Simulation summary

NaCl-type rubidium iodide / r²SCAN+rVV10 / magnetic moment per atom: 0.0 μB per atom
PtRb2S2 (#71) / an optimally tuned hybrid (PBE-based) / optimally tuned αSR: 27.4 % / ⟨r²⟩ − ⟨r⟩² of the Wannier function used for tuning: 2.29 Å²
HfTa2B7 (P-1) / r²SCAN / mean atomic volume: 10 Å³ per atom
LiRh2Ga (Fm-3m) / r²SCAN / mean atomic volume: 13 Å³ per atom
GeNa2OS2 (#36) / r²SCAN / r2SCAN high-frequency relative permittivity: 3.35
AlCGdLu2 (#123) / r²SCAN / mass per unit volume: 8.21 g cm⁻³ / E_hull (compound itself excluded from the hull): 16 meV per atom / atomisation energy per atom: 5.27 eV/atom / electronic DOS g(EF): 0.14 per eV per atom
Mg4Ni2Be (I4/mmm) / r²SCAN+rVV10 / E_form: 0.1 eV/atom
CNTa3 (#186) / r²SCAN+rVV10 / mean atomic volume: 12 Å³ per atom
CrF5Rb2 (#123) / r²SCAN+U / mass per unit volume: 3.52 g cm⁻³ / E_hull (compound itself excluded from the hull): 15 meV per atom
Cu2NiO3 (C2/m) / r²SCAN / maximum local moment m_max: 1.55 Bohr magnetons / net magnetization: 0.00 T / energy of the lowest non-ferromagnetic order relative to the ferromagnetic state: -39 meV per magnetic atom
AlBeInS4 (#82) / HSE06 / computed energy band gap: 3.7 eV
MnO5PV (#15) / r²SCAN+rVV10 / E_form: -2.5 eV/atom
CsGeS4Y (#19) / r²SCAN+rVV10 / mean atomic volume: 27 Å³ per atom
CsHO6Ru2 (#9) / r²SCAN / magnetic moment per atom: 0.0 μB per atom
spinel magnesium manganese(III) oxide (#141) / PBE / magnetic moment per atom: 0.0 μB per atom [experiment: MgMn2O4 (phase not stated): saturation moment per atom 0.029 μB (4.2 K, approximate)]
silver(I) molybdate (#70) / PBE / magnetic moment per atom: 0.0 μB per atom
Ni6H (R-3) / r²SCAN / maximum local moment m_max: 0.67 Bohr magnetons / net magnetization: 0.67 T / magnitude of the spin polarization at the Fermi level: 74 % / energy of the lowest non-ferromagnetic order relative to the ferromagnetic state: 20 meV per magnetic atom
Ga13Nb5 (#65) / PBE / E_form: -0.3 eV/atom
half-Heusler MgNaP / r²SCAN / mass per unit volume: 2.05 g cm⁻³ / E_hull (compound itself excluded from the hull): 93 meV per atom / atomisation energy per atom: 2.73 eV/atom
caesium hexafluorobismuthate (#148) / PBE0 / computed lowest direct bandgap: 6.48 eV / mass per unit volume: 4.60 g cm⁻³ / E_hull (compound itself excluded from the hull): -141 meV per atom
H8MnTh (#38) / r²SCAN / computed energy band gap: 0.0 eV
B6Cr2Mg (#71) / r²SCAN / mean atomic volume: 9 Å³ per atom
In5IrSm (#123) / r²SCAN / mass per unit volume: 9.36 g cm⁻³ / E_hull (compound itself excluded from the hull): -34 meV per atom / electronic DOS g(EF): 0.28 per eV per atom
Al2B2BaO7 (#5), spin-restricted / r²SCAN / mean atomic volume: 16 Å³ per atom